ordered Hf₀.₇₅Zr₀.₂₅O₂ (Pmm2), (100) in-plane biaxial strain of +2.4% / PBE (remark: doubtful) / hole conductivity effective mass (directional harmonic mean): 1.335 mₑ
InAlO₃ (P6₃/mmc) / r2SCAN / electron effective mass m*: 0.29 mₑ
CaBe2Ge2-type SrPd₂Sb₂ / r2SCAN / formation energy: -0.84 eV per atom
RuIrCu₆Al₈ (Cmmm), [100] axis strained uniaxially by +0.5% / revPBE / average volume per atom: 13.7 Å³ per atom
TaVO₄ (Pmn2₁) / HSEsol / largest atomic spin magnetic moment: 1.464 Bohr magnetons
W₂Mo₂Se₃Te₅ (P3m1), [0001] axis strained uniaxially by -2% / rev-vdW-DF2 / electron effective mass m*: 0.46 mₑ
Au₆CdZrSe₆ (R3) / PBE (remark: without LO-TO splitting) / highest optical phonon frequency at Γ: 237 1/cm
TaTiN₂ (P6̄) / PBEsol / ρ: 9.834 g/cm³ / mean NN distance: 2.035 angstrom / length of lattice vector a: 5.116 angstrom / cell length c: 5.739 angstrom / Ti-site bond distance averaged over the first neighbor shell: 2.055 angstrom
In4Se3S (P3m1) / PET-OMat-S+D3(BJ) (machine-learned potential) / frequency of the lowest Γ-point optical mode (negative values denote imaginary frequencies): 16.98 1/cm
anhydrite (CaSO₄) (Cmcm) / r2SCAN / electron effective mass m*: 0.52 mₑ
ThBiTe (P4/nmm) / TPSS (remark: doubtful: it includes the strain energy of another functional's geometry) / formation energy: -0.98 eV per atom
NaYZr2O6 (Fm-3m) / optB88-vdW / calculated smallest direct gap: 2.396 eV
TaWS₄ (Cm), [100] axis strained uniaxially by +3.6% / PBE+D3(BJ) / calculated bandgap: 0.00 eV
CdHgV₄O₈ (F4̄3m) / LDA (remark: not the ground state) / ρ: 6.746 g/cm³ / mean NN distance: 2.015 angstrom / length of lattice vector a: 8.594 angstrom / mean bond length between the Hg site and its 4 nearest neighbours: 2.193 angstrom
ZrNbN₂ (Imma), [100] axis strained uniaxially by +1% / PET-OMat-S (machine-learned potential) / average volume per atom: 11.6 Å³ per atom
Sc2TiS4Cl2 (I4/mmm) / LDA / average volume per atom: 26.6 Å³ per atom